Compound & Space group & Method & Result \\
\hline
Sr6GaRu2O12 & C2/m & r²SCAN & rms displacement at 298 K (Ru, a) 0.051 Å; rms displacement at 298 K (Ru, b) 0.052 Å; rms displacement at 298 K (Ru, c) 0.058 Å; rms displacement at 298 K (O, a) 0.095 Å; rms displacement at 298 K (O, b) 0.095 Å; rms displacement at 298 K (O, c) 0.092 Å \\
La2ZnFeO6 & R-3 & r2SCAN+U & rms displacement at 298 K (O, c) 0.123 Å; rms displacement at 298 K (O, perpendicular to c) 0.106 Å \\
MnCo6Al5 & Cmmm & r²SCAN & rms displacement at 298 K (Mn, a) 0.059 Å; rms displacement at 298 K (Mn, b) 0.059 Å; rms displacement at 298 K (Mn, c) 0.057 Å; rms displacement at 298 K (Co, a) 0.061 Å; rms displacement at 298 K (Co, b) 0.061 Å; rms displacement at 298 K (Co, c) 0.058 Å \\
KGeH & P21/m & r2SCAN+rVV10 & rms displacement at 298 K (K, a) 0.161 Å; rms displacement at 298 K (K, b) 0.150 Å; rms displacement at 298 K (K, c) 0.150 Å; rms displacement at 298 K (Ge, a) 0.135 Å; rms displacement at 298 K (Ge, b) 0.124 Å; rms displacement at 298 K (Ge, c) 0.128 Å \\
Sr3YRhO6 & R-3c & r²SCAN & rms displacement at 298 K (O, c) 0.074 Å; rms displacement at 298 K (O, perpendicular to c) 0.085 Å \\
Ba7Ga(BO3)6 & R-3 & r²SCAN & rms displacement at 298 K (O, c) 0.103 Å; rms displacement at 298 K (O, perpendicular to c) 0.112 Å \\
ordered BeGe0.5Si0.5N2 & I-4 & r²SCAN & rms displacement at 298 K (N, c) 0.055 Å; rms displacement at 298 K (N, perpendicular to c) 0.055 Å \\
BaCo3(P2O7)2 & P21/c & r2SCAN+U & rms displacement at 298 K (P, a) 0.069 Å; rms displacement at 298 K (P, b) 0.077 Å; rms displacement at 298 K (P, c) 0.066 Å; rms displacement at 298 K (O, a) 0.089 Å; rms displacement at 298 K (O, b) 0.095 Å; rms displacement at 298 K (O, c) 0.088 Å \\
ZrNF & P21/c & r²SCAN & rms displacement at 298 K (Zr, a) 0.059 Å; rms displacement at 298 K (Zr, b) 0.059 Å; rms displacement at 298 K (Zr, c) 0.061 Å; rms displacement at 298 K (N, a) 0.080 Å; rms displacement at 298 K (N, b) 0.063 Å; rms displacement at 298 K (N, c) 0.065 Å \\
Pr3WO6Cl3 & P63/m & r²SCAN & rms displacement at 298 K (Cl, c) 0.088 Å; rms displacement at 298 K (Cl, perpendicular to c) 0.094 Å \\
LiLaO2 & P21/c & r²SCAN & rms displacement at 298 K (O, a) 0.086 Å; rms displacement at 298 K (O, b) 0.085 Å; rms displacement at 298 K (O, c) 0.090 Å \\
Li2EuGeS4 & I-42m & r²SCAN & rms displacement at 298 K (Li, c) 0.174 Å; rms displacement at 298 K (Li, perpendicular to c) 0.125 Å; rms displacement at 298 K (Eu, c) 0.101 Å; rms displacement at 298 K (Eu, perpendicular to c) 0.105 Å; rms displacement at 298 K (Ge, c) 0.091 Å; rms displacement at 298 K (Ge, perpendicular to c) 0.085 Å \\
1T-ZrS2 & - & r2SCAN+rVV10 & rms displacement at 298 K (Zr, c) 0.140 Å; rms displacement at 298 K (Zr, perpendicular to c) 0.080 Å; rms displacement at 298 K (S, c) 0.111 Å; rms displacement at 298 K (S, perpendicular to c) 0.091 Å \\
KFe(HPO3)2 & P63mc & r2SCAN+U & rms displacement at 298 K (P, c) 0.094 Å; rms displacement at 298 K (P, perpendicular to c) 0.078 Å; rms displacement at 298 K (O, c) 0.145 Å; rms displacement at 298 K (O, perpendicular to c) 0.123 Å \\
Sr2ZnCoO2Se2 & P3m1 & r²SCAN & rms displacement at 298 K (O, c) 0.097 Å; rms displacement at 298 K (O, perpendicular to c) 0.102 Å; rms displacement at 298 K (Se, c) 0.099 Å; rms displacement at 298 K (Se, perpendicular to c) 0.092 Å \\
LaSiF7 & P21/c & r²SCAN & rms displacement at 298 K (F, a) 0.122 Å; rms displacement at 298 K (F, b) 0.132 Å; rms displacement at 298 K (F, c) 0.117 Å \\